Crystal  Symmetry  Method  Bulk elastic modulus [GPa]  experimental value
Y4BSe3  Cmmm  GGA-PBEsol  83  -
Sc3CoAu2  P4/mmm  r²SCAN  110  -
Sr2AgBi  Fm-3m  MACE-MPA-0 (machine-learned potential)  24  -
Co3PdNi6  P2_1/m  GGA-PBEsol  229  -
Hf2ZrCoCu2Al3  Amm2  PET-OMat-S (machine-learned potential)  126  -
Ba2In3GaO8  R-3m  MACE-MPA-0 (machine-learned potential)  99  -
RhZn2Al6  P-62m  GGA-PBEsol  95  -
MoRu4Co  P-6m2  PET-OMat-S (machine-learned potential)  255  -
mercury selenide (HgSe)  Cmc2_1  GGA-PBEsol  51  HgSe (F-43m): bulk modulus 48.3 GPa
Zr3Ge2  P4/mbm  HSE  134  -
Ca2PtO4  Pbam  MACE-MPA-0+D3(BJ) (machine-learned potential)  127  -
ZrTi3Mn2  P4/mmm  HSE  144  -
HfZrW2C4  C2/m  GGA-PBEsol  317  -
IrCo6  P-6m2  PET-OMat-S (machine-learned potential)  188  -
Nb5S2  I4/mmm  GGA-PBEsol  138  -
In4Ga4As5Sb3  Amm2  GGA-PBEsol  55  -